First-principles data

* PtSi5C5Sn (P3m1): MACE-MPA-0 (machine-learned potential) shear modulus (Hill average) 91.53 GPa, Young's modulus (Hill average) 231.9 GPa, elastic constant C11 282.2 GPa, elastic constant C12 98.79 GPa, elastic constant C13 87.25 GPa, elastic constant C33 393.4 GPa